Simulation summary

When NS2O (P-1) is calculated with r²SCAN+D3(BJ) (remark: without LO-TO splitting), the ω_max(Γ) is 1198 cm^-1. We ran HSE06 on BeAg2TiSe4 (I-4) (at 1 GPa) (remark: without LO-TO splitting) and found that its ω_max(Γ) is 460 cm^-1. We ran r2SCAN on C15 NbCo2 (Fd-3m) (remark: without LO-TO splitting) and found that its ω_max(Γ) is 359 cm^-1. When NaTl2NbSe4 (I-42m) is calculated with PET-MAD-S 1.6 (machine-learned potential) (remark: without LO-TO splitting), the ω_max(Γ) is 306 cm^-1. When MnPtNi4 (Cmmm) is calculated with SevenNet-l3i5 (machine-learned potential) (remark: without LO-TO splitting), the ω_max(Γ) is 243 cm^-1. When KRhF6 (R-3) (at 20 GPa) is calculated with PET-OMat-S (machine-learned potential) (remark: without LO-TO splitting), the ω_max(Γ) is 670 cm^-1. We ran PBEsol on PbGe4SiN8 (R3m) (remark: without LO-TO splitting) and found that its ω_max(Γ) is 797 cm^-1. We ran PBEsol on Ba3In2O6 (I4/mmm) (remark: without LO-TO splitting) and found that its ω_max(Γ) is 561 cm^-1. When InCdBiCl6 (P312) is calculated with PET-OMAD-S (machine-learned potential) (remark: without LO-TO splitting), the ω_max(Γ) is 238 cm^-1. When Ba3Ca3Bi2SbH3 (R32) is calculated with HSE06 (remark: without LO-TO splitting), the ω_max(Γ) is 773 cm^-1. When PtCu2Zn3 (P4/mmm) is calculated with PET-MAD-S 1.6 (machine-learned potential) (remark: without LO-TO splitting), the ω_max(Γ) is 208 cm^-1. We ran MACE-MPA-0 (machine-learned potential) on CuAsS (P-3m1) (-2.4% biaxial strain in the (10-10) plane) (remark: without LO-TO splitting) and found that its ω_max(Γ) is 323 cm^-1. We ran HSE06 on ScVN2 (R-3m) (on the lattice of ScTiN2) (remark: without LO-TO splitting) and found that its ω_max(Γ) is 628 cm^-1. When chalcopyrite cadmium germanium diphosphide (-1% uniaxial strain along [001]) is calculated with PET-OMat-S (machine-learned potential) (remark: without LO-TO splitting), the ω_max(Γ) is 366 cm^-1. We ran PET-OMat-S (machine-learned potential) on LiSbSe2 (R-3m) (remark: without LO-TO splitting) and found that its ω_max(Γ) is 230 cm^-1. When RbBrF2 (P63/mmc) (+0.75% shear strain between [0001] and [1-100]) is calculated with PBEsol (remark: without LO-TO splitting), the ω_max(Γ) is 507 cm^-1. When ordered Hg0.5Zn0.5S0.75Se0.25 (R3m) is calculated with r2SCAN (remark: without LO-TO splitting), the ω_max(Γ) is 322 cm^-1. When Bi3S3O2 (I4/mmm) (+3% uniaxial strain along [100], other dimensions held) is calculated with PET-OMAD-S+D3(BJ) (machine-learned potential) (remark: without LO-TO splitting), the ω_max(Γ) is 514 cm^-1. When ordered K0.5Na0.5NbO3 (Pm) is calculated with r2SCAN (remark: without LO-TO splitting), the ω_max(Γ) is 862 cm^-1. We ran PBEsol on ordered Hg0.4Zn0.6Se0.8Te0.2 (R3m) (at 4 GPa) (remark: without LO-TO splitting) and found that its ω_max(Γ) is 247 cm^-1. We ran r2SCAN on Ir2CuAl4 (R-3m) (+0.75% shear strain between [1-100] and [11-20]) (remark: without LO-TO splitting) and found that its ω_max(Γ) is 368 cm^-1. We ran PBEsol on MnAlH6 (R-3) (remark: without LO-TO splitting) and found that its ω_max(Γ) is 1849 cm^-1. We ran PET-OMat-S (machine-learned potential) on Zn4SSeTe2 (Cm) (-3% uniaxial strain along [010]) (remark: without LO-TO splitting) and found that its ω_max(Γ) is 281 cm^-1. We ran MACE-MPA-0 (machine-learned potential) on Sr2PtAl (R3m) (+2% uniaxial strain along [11-20]) (remark: without LO-TO splitting) and found that its ω_max(Γ) is 268 cm^-1.